Calculated properties

## GdNiO3 (space group Pnma)
r2SCAN+U results
mean Bader charge (Gd): 2.18 e
mean Bader charge (Ni): 1.43 e
mean Bader charge (O): -1.20 e

## Cu3CrO6 (space group R3)
r2SCAN+U results
mean Bader charge (Cu): 1.27 e
mean Bader charge (Cr): 2.14 e
mean Bader charge (O): -0.99 e

## CsScSnI6 (space group P312)
r2SCAN+rVV10 results
mean Bader charge (Cs): 0.84 e
mean Bader charge (Sc): 1.81 e
mean Bader charge (Sn): 1.01 e
mean Bader charge (I): -0.61 e

## Ba3AsBr2 (space group Immm)
r2SCAN+rVV10 results
mean Bader charge (Ba): 1.28 e
mean Bader charge (As): -1.97 e
mean Bader charge (Br): -0.93 e